First-principles data

Within HSE, Ca15CuS16 (I4/mmm) is found to have a largest atomic moment of 0.55 μB, a magnetisation of 0.00 T and a lead of parallel spins over the best other order of -2 meV per magnetic atom.